DFT results

PBE+D3(BJ) predicts that P incorporated on the S sublattice (P<sub>S</sub>) (site 3 of 3) in MoNbS<sub>3</sub>Se (P3m1, trigonal) (1 in every 12 substituted) has a density of states within about 0.4 eV of the Fermi level of 0.389 states/eV per atom.
DFT (r2SCAN) gives chalcopyrite copper indium ditelluride(110) (film thickness 4.5 Å) an electron affinity of 3.83 eV.
PBE+D3(BJ) gives Se incorporated on the Br sublattice (Se<sub>Br</sub>) in CuBrI (P-4m2, tetragonal) (1 in every 8 substituted) (remark: doubtful) a lattice constant c of 11.47 Å.
RPBE predicts that CdZnTe2 (P-4m2) has a calculated band gap of 0.78 eV.
DFT (r2SCAN) predicts that a 2D sheet of TiMgSnTe<sub>4</sub> (R3m, rhombohedral) (thickness of 2 layers) has a density of states within about 0.2 eV of the Fermi level of 0.450 states/eV per atom, a spin polarisation near the Fermi level of 59.12 % and a largest spin moment on one atom of 0.588 μB.
hybrid DFT (HSE06) predicts that a 2D sheet of ordered MgBr<sub>0.5</sub>Cl<sub>1.5</sub> (C2/m, monoclinic) (thickness of 2 layers) has a calculated smallest direct gap of 6.762 eV.
LAK predicts that Al<sub>6</sub>SbP<sub>2</sub>As<sub>3</sub>(10-10) (P31m, trigonal) (film thickness 18.1 Å) has an ionization energy of 5.60 eV.
r²SCAN+D3(BJ) predicts that a neutral S antisite on the Te site (S<sub>Te</sub>) in ordered HfS<sub>0.5</sub>SeTe<sub>0.5</sub> (P3m1, trigonal) (24-atom supercell) has a mean outward shift of the defect site's first shell of neighbours of -0.081 Å and a largest shift of a host atom of 0.083 Å.
Experimentally, HfSiO4 (hafnon (zircon structure), I41/amd) has a formation enthalpy of -2050.6 kJ/mol (298 K, drop solution calorimetry). DFT (r2SCAN) predicts that hafnium(IV) silicate (P6<sub>3</sub>mc, hexagonal) has a formation energy of -3.23 eV per atom.
DFT (PBEsol) predicts that SnPtMgLi (F-43m, cubic) has a density of states within about 0.2 eV of the Fermi level of 0.268 states/eV per atom and a mean Fermi velocity of 9.720 10⁵ m/s.
When GaAs (phase not stated) is measured, the band gap is 1.43 eV (low-temperature grown). DFT (PBE) gives GaAs (I-4m2) (under -2% of biaxial strain in the (001) plane) a calculated widest gap near the Fermi level of 0.224 eV and a calculated gap between filled and empty levels of 0.224 eV.
DFT (PBE) predicts that F incorporated on the N sublattice (F<sub>N</sub>) (next to 6 Zr) in Zr<sub>4</sub>Hf<sub>3</sub>N<sub>7</sub> (P-1, triclinic) (1 in every 14 substituted) has a density of states within about 0.4 eV of the Fermi level of 0.333 states/eV per atom.